Calculations on wurtzite silicon carbide with TPSS yield a calculated minimum vertical band gap of 4.003 eV. Measurements on SiC (cubic, F-43m) find a smallest direct gap of 6.0 eV (300 K).
Calculations on Cs2IrCl2Br4 (I4/mmm) with DFT-PBEsol (remark: doubtful: the smearing may have much effect on the result) yield a spin polarisation near the Fermi level of -62.57 % and a maximum spin magnetic moment on a single atom of 0.558 μ_B.
With DFT-r2SCAN, we obtain for RbCaSbI6 (P312) (remark: doubtful) a hole effective mass (harmonic mean over directions) of 7.565 mₑ.
Calculations on Ca2MgAg4In3 (P-4m2) with HSEsol yield a volume of 23.2 Å³/atom.
With SevenNet-0 (machine-learned potential), we obtain for NpNi2Si2 (I4/mmm) (ε_biax = +2.25% in the (110) plane) a strain energy Es of 7.819 meV per atom and a mean biaxial stress (tension positive) of 3.791 GPa.
With DFT-r2SCAN, we obtain for Cu3AsSeS3 (Ama2) a crystal density of 4.840 g/cm^3, a mean distance to the closest neighbouring atom of 2.278 angstrom, a unit-cell parameter a of 7.506 angstrom, a cell length b of 7.580 angstrom and a unit-cell edge length c of 10.63 angstrom.
With DFT-r2SCAN, we obtain for HfPt2Ni (I4/mmm) a volume of 15.1 Å³/atom.
With G0W0+BSE, we obtain for C4H20B4Cl2N2O6 (P-1) an Eb^exc of the direct-exciton ground state of 2.466 eV, an EX (lowest bright state) of 5.348 eV and a BSE refractive index at 589 nm of 1.576.
Calculations on Zr2Ni2Cu (C2/c) with DFT-PBEsol yield a lowest zone-center optical phonon frequency (negative if imaginary) of 80.88 cm⁻¹.
With TPSS, we obtain for FeRhPd2 (P4/mmm) a density of electronic states g(E) within roughly 0.2 eV on either side of the Fermi level of 0.828 states/eV per atom, a mean Fermi velocity ⟨vF⟩ of 3.627 10⁵ m/s, a spin polarisation near the Fermi level of -6.05 % and a maximum spin magnetic moment on a single atom of 3.211 μ_B.
Calculations on AsSBr (P-1) with MN15 (remark: doubtful: the cells may differ in a second way, such as a distortion that only some of them made, so their differences needn't come from the stated change) yield a calculated minimum vertical band gap of 3.558 eV.
With MACE-MPA-0+D3(BJ) (machine-learned potential), we obtain for AuCl3 (P21/c) (+3% biaxial strain in the (001) plane, other dimensions held) a strain energy Es of 3.842 meV per atom and a mean biaxial stress (tension positive) of 0.660 GPa.
With DFT-r2SCAN, we obtain for ZrAlNi6 (P4/mmm) a ΔHf of -0.40 eV/atom.
With SevenNet-0 (machine-learned potential), we obtain for Pb2Hf7O16 (R-3) a B0 of 180 GPa.
Calculations on Nb10Cr (C2/m) with DFT-HSE06 yield a density of electronic states g(E) within roughly 0.4 eV on either side of the Fermi level of 0.958 states/eV per atom.
With DFT-PBEsol, we obtain for YRh2GaSi (P4/nmm) a B0 of 158 GPa.